Simulation summary

A N<sub>Al</sub> center in aluminum nitride (net spin 0 μB at charge 0 and 1 μB at charge -1, in a metastable form at charge 0) was studied in HISS (remark: a lower electronic state was found; such values missed their lab check), where its Franck–Condon relaxation energy in charge state 0 after a vertical transition from charge state -1 equals 1.32 eV, its mean number of phonons emitted (Huang–Rhys factor) on relaxing in charge state 0 from the charge -1 geometry equals 23, its effective phonon energy ħΩ in charge state 0, along the 0/-1 configuration coordinate equals 52 meV, its Franck–Condon relaxation energy in charge state -1 after a vertical transition from charge state 0 equals 1.34 eV, its mean number of phonons emitted (Huang–Rhys factor) on relaxing in charge state -1 from the charge 0 geometry equals 24 and its effective phonon energy ħΩ in charge state -1, along the 0/-1 configuration coordinate equals 52 meV. Within DD-r2SCAN, a B<sub>Hf</sub> center in baddeleyite-type hafnium oxide (net spin 1 μB at charge 0 and 0 μB at charge -1) (remark: it has rearranged away from the named sites; from an extrapolated curve; such values missed their lab check) is found to have a Franck–Condon relaxation energy in charge state 0 after a vertical transition from charge state -1 of 1.26 eV and a mean number of phonons emitted (Huang–Rhys factor) on relaxing in charge state 0 from the charge -1 geometry of 37. Within r2SCAN+rVV10 with HSE06 band edges, an O<sub>Te</sub> center in trigonal tellurium (remark: an unsure finite-size correction; unreliable, as a larger cell changes the relaxation energy greatly; this method missed its lab check on levels) is found to have a Franck–Condon shift for electron capture at charge -1 of 0.27 eV and a mean phonon energy ħω for electron capture at q = -1 of 9 meV. Within r2SCAN, a Fe<sub>i</sub> center in alpha-quartz silica [No. 154] (net spin 3 μB at charge -1 and 2 μB at charge -2, in a metastable form at charge -2) (remark: from an extrapolated curve; such values missed their lab check) is found to have a Franck–Condon relaxation energy in charge state -2 after a vertical transition from charge state -1 of 2.46 eV. Within HISS, a S<sub>N</sub> center in β-silicon nitride [No. 176] (on the N site with 3 Si neighbours at a mean 1.74 Å, net spin 1 μB at charge -2 and 0 μB at charge -3, in a metastable form at charge -2) (remark: it has rearranged away from the named sites; one charge is never the lowest (negative U); such values missed their lab check) is found to have a Franck–Condon relaxation energy in charge state -2 after a vertical transition from charge state -3 of 1.29 eV, a mean number of phonons emitted (Huang–Rhys factor) on relaxing in charge state -2 from the charge -3 geometry of 37, an effective phonon energy ħΩ in charge state -2, along the -2/-3 configuration coordinate of 30 meV, a Franck–Condon relaxation energy in charge state -3 after a vertical transition from charge state -2 of 1.55 eV, a mean number of phonons emitted (Huang–Rhys factor) on relaxing in charge state -3 from the charge -2 geometry of 47 and an effective phonon energy ħΩ in charge state -3, along the -2/-3 configuration coordinate of 30 meV. Within r2SCAN, the H<sub>i</sub>-Au<sub>Si</sub> associate in silicon (net spin 1 μB at charge -1 and 0 μB at charge -2) (remark: one charge would lose its carrier to a band; such values missed their lab check) is found to have a Franck–Condon relaxation energy in charge state -1 after a vertical transition from charge state -2 of 0.09 eV, a mean number of phonons emitted (Huang–Rhys factor) on relaxing in charge state -1 from the charge -2 geometry of 5.9, an effective phonon energy ħΩ in charge state -1, along the -1/-2 configuration coordinate of 15 meV, a Franck–Condon relaxation energy in charge state -2 after a vertical transition from charge state -1 of 0.12 eV, a mean number of phonons emitted (Huang–Rhys factor) on relaxing in charge state -2 from the charge -1 geometry of 7.6 and an effective phonon energy ħΩ in charge state -2, along the -1/-2 configuration coordinate of 16 meV. A Pt<sub>i</sub> center in gallium nitride (net spin 0 μB at charge +2 and 1 μB at charge +1) was studied in DD-r2SCAN (remark: a lower electronic state was found; such values missed their lab check), where its Franck–Condon relaxation energy in charge state +2 after a vertical transition from charge state +1 equals 1.04 eV, its mean number of phonons emitted (Huang–Rhys factor) on relaxing in charge state +2 from the charge +1 geometry equals 49, its effective phonon energy ħΩ in charge state +2, along the +2/+1 configuration coordinate equals 19 meV, its Franck–Condon relaxation energy in charge state +1 after a vertical transition from charge state +2 equals 0.72 eV, its mean number of phonons emitted (Huang–Rhys factor) on relaxing in charge state +1 from the charge +2 geometry equals 44 and its effective phonon energy ħΩ in charge state +1, along the +2/+1 configuration coordinate equals 14 meV. Within HISS, a Va<sub>O</sub> center in hexagonal lanthanum oxide (on the O site with 6 La neighbours at a mean 2.73 Å, net spin 0 μB at charge 0 and 1 μB at charge -1) (remark: one charge is never the lowest (negative U); from an extrapolated curve; such values missed their lab check) is found to have a Franck–Condon relaxation energy in charge state -1 after a vertical transition from charge state 0 of 0.90 eV and a mean number of phonons emitted (Huang–Rhys factor) on relaxing in charge state -1 from the charge 0 geometry of 26. An Ag<sub>Ga</sub> center in monoclinic gallium oxide (on the Ga site with 6 O neighbours at a mean 2.00 Å, net spin 0 μB at charge +2 and 1 μB at charge +1) was studied in DD-r2SCAN (remark: a lower electronic state was found; such values missed their lab check), where its Franck–Condon relaxation energy in charge state +2 after a vertical transition from charge state +1 equals 1.01 eV, its mean number of phonons emitted (Huang–Rhys factor) on relaxing in charge state +2 from the charge +1 geometry equals 20, its effective phonon energy ħΩ in charge state +2, along the +2/+1 configuration coordinate equals 43 meV, its Franck–Condon relaxation energy in charge state +1 after a vertical transition from charge state +2 equals 1.06 eV, its mean number of phonons emitted (Huang–Rhys factor) on relaxing in charge state +1 from the charge +2 geometry equals 25 and its effective phonon energy ħΩ in charge state +1, along the +2/+1 configuration coordinate equals 36 meV. The H<sub>i</sub>-Sn<sub>Ga</sub> associate in IGZO [No. 10] (with its cations ordered, net spin 1 μB at charge +1 and 0 μB at charge 0, in a metastable form at charge 0) was studied in HSE06 (remark: one charge is never the lowest (negative U); the pair isn't bound at some charges; such values missed their lab check), where its Franck–Condon relaxation energy in charge state +1 after a vertical transition from charge state 0 equals 1.50 eV. A Mo<sub>Zr</sub> center in m-zirconia (net spin 1 μB at charge +1 and 2 μB at charge 0) was studied in HISS (remark: such values missed their lab check), where its Franck–Condon relaxation energy in charge state +1 after a vertical transition from charge state 0 equals 1.07 eV, its mean number of phonons emitted (Huang–Rhys factor) on relaxing in charge state +1 from the charge 0 geometry equals 19, its effective phonon energy ħΩ in charge state +1, along the +1/0 configuration coordinate equals 50 meV, its Franck–Condon relaxation energy in charge state 0 after a vertical transition from charge state +1 equals 1.16 eV, its mean number of phonons emitted (Huang–Rhys factor) on relaxing in charge state 0 from the charge +1 geometry equals 21 and its effective phonon energy ħΩ in charge state 0, along the +1/0 configuration coordinate equals 49 meV. As on Si's site next to a vacancy of C in 4H-SiC [P63mc] (on the hexagonal site of C and the hexagonal site of Si, net spin 1 μB at charge +2 and 0 μB at charge +1) was studied in HSE06 (remark: such values missed their lab check), where its Franck–Condon relaxation energy in charge state +2 after a vertical transition from charge state +1 equals 0.45 eV, its mean number of phonons emitted (Huang–Rhys factor) on relaxing in charge state +2 from the charge +1 geometry equals 10, its effective phonon energy ħΩ in charge state +2, along the +2/+1 configuration coordinate equals 38 meV, its Franck–Condon relaxation energy in charge state +1 after a vertical transition from charge state +2 equals 0.44 eV, its mean number of phonons emitted (Huang–Rhys factor) on relaxing in charge state +1 from the charge +2 geometry equals 9.7 and its effective phonon energy ħΩ in charge state +1, along the +2/+1 configuration coordinate equals 40 meV. Within r2SCAN, Se on O's site in alpha-Al2O3 [R-3c] (net spin 0 μB at charge +6 and 1 μB at charge +5) (remark: it has rearranged away from the named sites; an unsure charge correction; one charge would lose its carrier to a band; such values missed their lab check) is found to have a Franck–Condon relaxation energy in charge state +6 after a vertical transition from charge state +5 of 0.93 eV, a mean number of phonons emitted (Huang–Rhys factor) on relaxing in charge state +6 from the charge +5 geometry of 22, an effective phonon energy ħΩ in charge state +6, along the +6/+5 configuration coordinate of 29 meV, a Franck–Condon relaxation energy in charge state +5 after a vertical transition from charge state +6 of 1.57 eV, a mean number of phonons emitted (Huang–Rhys factor) on relaxing in charge state +5 from the charge +6 geometry of 36 and an effective phonon energy ħΩ in charge state +5, along the +6/+5 configuration coordinate of 36 meV. Sn on Ge's site next to interstitial H in diamond-cubic Ge [Fd-3m] (net spin 0 μB at charge +1 and 1 μB at charge 0, in a metastable form at charge 0) was studied in HISS (remark: one charge is never the lowest (negative U); the pair isn't bound at some charges; such values missed their lab check), where its Franck–Condon relaxation energy in charge state +1 after a vertical transition from charge state 0 equals 0.06 eV, its mean number of phonons emitted (Huang–Rhys factor) on relaxing in charge state +1 from the charge 0 geometry equals 3.8, its effective phonon energy ħΩ in charge state +1, along the +1/0 configuration coordinate equals 16 meV, its effective phonon energy ħΩ in charge state 0, along the +1/0 configuration coordinate equals 16 meV and its luminescence band width at 0 K for capture of a hole by the defect with charge 0 equals 0.08 eV. A Va<sub>In</sub> center in bixbyite indium oxide [No. 206] (on the In site with 6 O neighbours at a mean 2.19 Å, net spin 2 μB at charge +1 and 1 μB at charge 0) was studied in DD-r2SCAN (remark: the same atoms are lower as another defect; such values missed their lab check), where its Franck–Condon relaxation energy in charge state +1 after a vertical transition from charge state 0 equals 1.06 eV, its mean number of phonons emitted (Huang–Rhys factor) on relaxing in charge state +1 from the charge 0 geometry equals 33, its effective phonon energy ħΩ in charge state +1, along the +1/0 configuration coordinate equals 28 meV, its Franck–Condon relaxation energy in charge state 0 after a vertical transition from charge state +1 equals 1.18 eV, its mean number of phonons emitted (Huang–Rhys factor) on relaxing in charge state 0 from the charge +1 geometry equals 34 and its effective phonon energy ħΩ in charge state 0, along the +1/0 configuration coordinate equals 31 meV. Within HSE06, a Va<sub>Si</sub> center in disilicon dinitride oxide [No. 36] (net spin 1 μB at charge -1 and 0 μB at charge -2, in a metastable form at charge -1) (remark: one charge is never the lowest (negative U); such values missed their lab check) is found to have a Franck–Condon relaxation energy in charge state -1 after a vertical transition from charge state -2 of 0.90 eV, a mean number of phonons emitted (Huang–Rhys factor) on relaxing in charge state -1 from the charge -2 geometry of 13, an effective phonon energy ħΩ in charge state -1, along the -1/-2 configuration coordinate of 57 meV, a Franck–Condon relaxation energy in charge state -2 after a vertical transition from charge state -1 of 1.16 eV, a mean number of phonons emitted (Huang–Rhys factor) on relaxing in charge state -2 from the charge -1 geometry of 17 and an effective phonon energy ħΩ in charge state -2, along the -1/-2 configuration coordinate of 61 meV.